Calculated properties

AlN(101̄0) surface with one OH on every surface Al atom and one H on every surface N atom, etch step *Al + *OH + HF(g) + NH3(g) → *Al-F + H2O(g) + NH3(g) (HF turning OH into H2O, with NH3 as the proton's relay), 0.93 nm² surface cell
functional: HSE06-D3(BJ)//r2SCAN+rVV10
remark: not checked against measurements; a higher saddle may lie on the way; the saddle covers only a later part of the step; the surface is metastable, as it has a lower form
activation barrier (from the start of the path): 0.49 eV
transition-state energy (relative to the separated reactants): -0.89 eV
overall barrier (largest rise from any state to a later one, desorption included): 1.01 eV

N,H-codoped tetragonal HfO₂ (P42/nmc) with anion-site fractions of 1.56% N and 1.56% H, unstrained Hf₃₂O₆₂NH supercell
functional: r2SCAN meta-GGA
remark: not checked against measurements
calculated band gap (counting any defect levels): 4.5 eV

TiN(111), with a full layer of O in the places of the next N, and H on one O in three, band of the antisymmetric Ti-O stretch of O bonded to Si and three Ti (2 modes per cell) at the reacting site after the step O-H* + SiMe3(NMe2) → O-SiMe3* + HNMe2, 0.9 nm² cell
functional: rev-vdW-DF2
remark: an idealized termination; the product may have lower forms
mean length of the stretching bonds: 2.170 Å

gas-phase abstraction Rh(EtCp)(chd) + OH → Rh(cyclo[CH2CHCHCHCHCH])(EtCp) + H2O, chd: 1,3-cyclohexadiene
functional: transition-state theory with Eckart tunneling on PBE0-D3(BJ)//ωB97X-D3(BJ)
remark: not checked against measurements; in ωB97M-V at 300 °C it's limited by collisions, so only an upper bound; part of the path wasn't followed, so the barrier may be higher; overstated, as the saddle lies below the reactants
log10 of the rate constant in cm³ molecule⁻¹ s⁻¹ (100 °C, high-pressure limit): -9.3
log10 of the rate constant in cm³ molecule⁻¹ s⁻¹ (200 °C, high-pressure limit): -9.2
log10 of the rate constant in cm³ molecule⁻¹ s⁻¹ (300 °C, high-pressure limit): -9.2
log10 of the rate constant in cm³ molecule⁻¹ s⁻¹ (400 °C, high-pressure limit): -9.1

bixbyite yttrium sesquioxide, complex formed by Si incorporated on the Y sublattice and Ge incorporated on the Y sublattice, charge +1, spin 1/2, on the Y site with 6 O at a mean 2.28 Å and the Y site with 6 O at a mean 2.28 Å, about C1 symmetry, nucleus: O with 1 Ge at 1.82 Å and 2 Y at 2.24 to 2.30 Å, 1.82 Å from the atom with the most spin
functional: r2SCAN on HSE06 geometries
remark: this charge is never the stable one; in a test radical the isotropic part was over 25% off the all-electron value
isotropic ¹⁷O hyperfine coupling a: -47.9 MHz
axial ¹⁷O hyperfine coupling b (A∥ = a + 2b): -15.3 MHz

MoH2Cp2 adsorbed on Mo(110) precovered with 10.3 CO per nm², surface cell area 1.75 nm²
functional: rev-vdW-DF2
remark: an adsorbate's ring lies on the surface, and has nearly left its metal; an adsorbed state may be short-lived
net Bader charge on the adsorbate: -0.31 e
work function change on adsorption: -0.92 eV
highest harmonic wavenumber of the adsorbate: 3201 cm-1

single Sc atom adsorbed on a suspended 2H-MoTe₂ monolayer
functional: rev-vdW-DF2
remark: such values missed their lab check
transition level above valence band (+2/+1): -0.13 eV
transition level below conduction band (+2/+1): 1.24 eV
transition level relative to the vacuum level (+2/+1): -5.21 eV

missing In atom with H added, near the boundary of amorphous HfO₂ on amorphous In₂O₃, 0.8 Å into the a-In₂O₃ from interface 1
functional: HSE06 hybrid DFT
remark: one site in one model; shallow levels aren't counted; includes a wider rearrangement of the stack
stable charge with the Fermi level at the VBM of amorphous In2O3: 3 e
stable charge with the Fermi level at the CBM of amorphous In2O3: -2 e

In2O3 (Ia-3) with I on 4.17% of the O sites (1.9×10²¹ cm⁻³), periodic array of neutral dopants, at the undoped r2SCAN lattice, no spin-orbit coupling
functional: r2SCAN meta-GGA
remark: not checked against measurements
Fermi level above the conduction band edge (undoped host with as many electrons in jellium): 1.702 eV

alpha-quartz germanium(IV) oxide (space group P3₁21), complex formed by F incorporated on the O sublattice and Al incorporated on the Ge sublattice, q = 0
functional: r2SCAN meta-GGA
Bader charge of Ge (mean over 2 atoms 3.5 Å from the defect's centre): 2.51 e
Bader charge of O (one atom 3.6 Å from the defect's centre): -1.26 e
Bader charge of O (one atom 3.7 Å from the defect's centre): -1.24 e
Bader charge of O (one atom 3.8 Å from the defect's centre): -1.26 e
Bader charge of O (one atom 4.1 Å from the defect's centre): -1.26 e

interstitial C near the interface of SiO2 on 4H-SiC(1-100), 0.6 Å into the amorphous SiO2 from interface 2, bonded to 1 C + 1 O at charge +2, bonded to 1 C + 2 Si at charge -2
functional: HSE06 hybrid DFT
remark: one site in one model; this method missed its lab check
isotropic C-13 hyperfine coupling of the atom with the most spin (charge state -1): 71.6 MHz

zinc-blende GaP (space group F-43m), Pt on Ga's site, in its lowest form at each charge
functional: DD-r2SCAN
remark: the spin is unsure; not checked against measurements
lowest principal value of the elastic dipole (positive if it expands the crystal) (charge -1, Fermi level at the valence band top): -10.2 eV
middle principal value of the elastic dipole (positive if it expands the crystal) (charge -1, Fermi level at the valence band top): 2.5 eV
highest principal value of the elastic dipole (positive if it expands the crystal) (charge -1, Fermi level at the valence band top): 2.5 eV

reaction Ir(EtCp)(chd)* → Ir(EtCp)* + chd* on Ir(111) precovered with 5.0 O per nm², 1.61 nm² cell, chd: 1,3-cyclohexadiene
functional: harmonic transition-state theory on RPBE//rev-vdW-DF2
remark: the path may rise further; any barrier to entering the layer is left out; only an estimate, as no saddle converged; may be too fast, as any rise to the separated fragments isn't counted
log10 of the reaction probability per collision from the gas (300 °C, if the layer doesn't block it): -11.9

amorphous In-Ga oxide (In:Ga = 3:1), In atom (bonded to 6 O at 2.11 to 2.31 Å), defect-free, quenched sample 8
functional: LAK on r2SCAN geometries
remark: such values missed their lab check, which had only other elements; a learned potential made the glass
quadrupole coupling C_Q of ¹¹⁵In: 126 MHz

freestanding HfO₂ membrane with (100) faces and 8 cation layers, derived from the tetragonal P42/nmc polymorph, 4 adsorbed H₂O per face per 37 Å² surface unit cell, indices based on a 3.6 × 3.6 × 5.2 Å unit cell
functional: r2SCAN+rVV10
remark: not checked against measurements; it may have no barrier to the lower form; some molecules are loosely bound and turn easily; sensitive to the arrangement of H; only metastable
mean bond length of OH bound to 3 cations (at the face with the lower vacuum level): 2.29 Å
mean Bader charge of OH bound to 3 cations (at the face with the lower vacuum level): -0.70 e

interstitial H near the Ge(111)/GeO₂ interface, interface 1, 6.2 Å on the Ge side, 2 Ge coordination for charge +1, 1 Ge coordination for charge -1, EF = EV of Ge, μ referenced to H₂ molecules
functional: HISS
remark: one site in one model; not checked against measurements
formation energy (charge +1): 1.11 eV
formation energy (charge 0): 1.81 eV
formation energy (charge -1): 2.17 eV

the gas-phase dissociative electron attachment e⁻ + Al(OH)(Me-amd)2 → Al(Me-amd)2 + OH⁻, Me-amd: N,N'-dimethylacetamidinato
functional: r2SCAN-D4//ωB97X-D3(BJ)
remark: not checked against measurements
thermochemical threshold energy at 0 K: 3.82 eV

β-Si3N4(0001) with 6.0 NH2 and 6.0 NH per nm², band of the N-H stretch of weakly hydrogen-bonded NH bonded to two Si (3 modes per cell) at the reacting site before the step N-H* + HfI4 → N-HfI3* + HI, 1.5 nm² cell
functional: r2SCAN+rVV10
remark: such values missed their lab check in r2SCAN+rVV10
harmonic wavenumber (intensity-weighted mean): 3394 cm-1
harmonic wavenumber with D in place of H: 2479 cm-1

one oxygen atom introduced into the amorphous Ta₅₀Si₂₀N₃₀ structure, one model cell, saddle point controlling the easiest unbounded migration path, neighbouring Si (1.75 Å) and Ta (2.05, 2.19, 2.21 Å), no ZPE
functional: PBEsol on rescaled r2SCAN geometries
remark: not checked against measurements; a most stable site has a host atom moved to another place, and a lower one may have been missed; for H in metallic glasses such barriers are mostly above the measured ones; a learned potential made the glass
activation energy of diffusion: 2.82 eV

H-terminated Si₀.₅Ge₀.₅(100)-(2×1) (one H per dimer atom), surface Si atom (bonded to 3 Ge, and to Mg of the adsorbate; 0.1 Å above the adsorbate-free surface's top heavy atom) beside the adsorbed product of the step Si-H* + MgCp2 → Si-Mg(C5H5)* + CpH, θ = 0.82 nm⁻²
functional: r2SCAN+rVV10
remark: one random arrangement of the alloy; the product may have lower forms
shortest bond length Si-Ge: 2.40 Å
longest bond length Si-Ge: 2.46 Å
bond length Si-Mg (to the adsorbate): 2.55 Å

Si-Si bond of the silicon cluster model SiH₃-SiH₃ undergoing oxidation by H₂O₂ in aqueous solution, stepwise oxidative pathway, 1 M etchant, 4 added explicit waters
functional: ωB97M-V/SMD//B3LYP-D4
remark: this method missed its lab check; in ωB97M-V/SMD it lies below a neighboring minimum, so is no barrier from that side
Gibbs energy of the first transition state relative to the separated reactants (Si-O forms and 2 H transfers, 25 °C): 89.4 kJ/mol

CF₃CHO on the (100) surface of rhodium
functional: rev-vdW-DF2
shortest bond from adsorbate O to surface Rh: 2.10 Å
shortest bond from adsorbate C to surface Rh: 2.11 Å
shortest bond from adsorbate H to surface Rh: 1.88 Å
O-C bond length within the adsorbate: 1.39 Å
C-H bond length within the adsorbate: 1.18 Å
C-C bond length within the adsorbate: 1.54 Å

amorphous InGaZnO₄ surface carrying 6.9 × 10¹⁴ OH/cm², band of the N-H stretch of hydrogen-bonded NH bonded to C and Si (one mode per cell) at the reacting site before the step O-H* + O-SiH2(NHtBu)* → (O)2SiH2* + tBuNH2 (earlier: SiH2(NHtBu)2 binds at O-H and loses NHtBu as tBuNH2), cell area 1.2 nm²
functional: DFT (PBEsol)
remark: not checked against measurements; one small patch, and a learned potential made the glass
infrared intensity (per cell, field normal to the surface): 37 km/mol

perovskite (SrTiO₃)_8 containing 1 Sr-site Ca and 1 Ti-site Hf, stress-free P1 structure, one SQS configuration, axes of the pseudocubic cell with a ≤ b ≤ c
functional: DFT-LDA
remark: not checked against measurements
lattice constant a: 3.866 Å
lattice constant b: 3.871 Å
lattice constant c: 3.875 Å
volume per formula unit: 57.98 Å³

surface reaction SiH₄* + I* → SiH₃* + HI* on an Mo/Si-terminated tetragonal MoSi₂(110) slab
functional: r2SCAN+rVV10//rev-vdW-DF2
remark: the same calculation in rev-vdW-DF2 missed its lab check
activation barrier from the separately adsorbed reactants: 1.74 eV

SiH₃Cl* dissociation into SiH₂Cl* and H* on Si-terminated NbSi₂(101̄2) with 5.2 preadsorbed I atoms per nm², surface cell area 1.53 nm²
functional: harmonic transition-state theory on rev-vdW-DF2
remark: this method missed its lab check on clean surfaces' barriers; the saddle has no imaginary mode on a rigid slab; the layer rearranges into a higher form than its reference, and a lower one may exist; getting through the layer probably has a higher barrier
log10 of the forward rate constant in s⁻¹ (200 °C): 10.5
log10 of the forward rate constant in s⁻¹ (300 °C): 10.6
log10 of the forward rate constant in s⁻¹ (400 °C): 10.6
log10 of the backward rate constant in s⁻¹ (300 °C, per site at unit coverages): 7.6
log10 of the reaction probability per collision from the gas (300 °C, if the layer doesn't block it): -1.1

otherwise H-terminated Si(001)-(2×1) with rebonded SB steps, reaction CH3* + H* → CH4(g) (recombinative desorption) at the two atoms of the upper terrace's last dimer (Si-CH3 and Si-H), 4.73 nm² surface cell
functional: HSE06-D3(BJ)//r2SCAN+rVV10
remark: r2SCAN+rVV10 missed its lab check on barriers; a bare dimer is flat rather than buckled in some state
activation barrier: 2.84 eV
reverse barrier (from the adsorbed products): 1.17 eV

decomposition of surface-bound SiCl₄ to surface-bound SiCl₃ and Cl on Si-terminated Mo₃Si(110) bearing an Cl precoverage of 4.4 per nm², surface cell area 1.35 nm²
functional: harmonic transition-state theory on rev-vdW-DF2
remark: this method missed its lab check on clean surfaces' barriers; any barrier to entering the layer is left out; DFT didn't follow the whole path
log10 of the reaction probability per collision from the gas (300 °C, if the layer doesn't block it): -1.8

gas-to-solid reaction forming one PtSi(s) from PtF₆(g) and 5/2 SiH₃N(CH₃)₂(g), with 3/2 SiF₄(g), 5/2 HN(CH₃)₂(g) and 5/2 H₂(g) as by-products
functional: CCSD(T) with measured sublimation enthalpies and rev-vdW-DF2's formation energy of the solid
reaction enthalpy at 298 K: -20.48 eV

Si–C bond scission in Si(OH)₃-CH₃, a molecular model of low-k organosilicate glass, via acidic hydrolysis with H₃O⁺ in water, 1 further explicit water, etchant at 1 mol/L, dissociative path
functional: LC-ωPBE-D3(BJ)/SMD//B3LYP-D4
remark: this method missed its lab check; the change with temperature is unreliable; with so few waters the barrier may be far off
log10 of the Eyring rate per bond in s⁻¹ (80 °C, 1 mol/L of etchant): -12.1
log10 of the Eyring rate per bond in s⁻¹ (160 °C, 1 mol/L of etchant): -8.8

rearranged form of amorphous Al2O3 with F, one impact of a neutral 50 eV Ar atom, incident along the normal, aimed at a point 0.1 Å from the middle of the widest gap between the top atoms, on a line that passes 0.39 Å from Al 1.4 Å below the top and 1.55 Å from O 0.9 Å below the top, slab at 0 K, depths below the host's highest atom, negative above it
functional: r2SCAN molecular dynamics
remark: one trajectory, not a mean; a learned potential made the glass
distance from the projectile to its nearest atom (at 33.1 fs): 2.22 Å
distance from the projectile to its nearest atom (at 52.9 fs): 2.57 Å
distance from the projectile to its nearest atom (at 102.1 fs): 2.68 Å
distance from the projectile to its nearest atom (at 124.8 fs): 2.78 Å
distance from the projectile to its nearest atom (at 146.2 fs): 2.56 Å
distance from the projectile to its nearest atom (at 187.4 fs): 3.21 Å

Pt substituting for S in free-standing monolayer 1T-SnS₂
functional: HSE06 hybrid DFT
remark: a hybrid suits the metal reservoir poorly; a lower bound, as the guest's own compounds aren't counted; not checked against measurements
formation energy when neutral (Sn-rich, with Pt from fcc Pt): 0.88 eV
formation energy when neutral (S-rich, with Pt from fcc Pt): 1.56 eV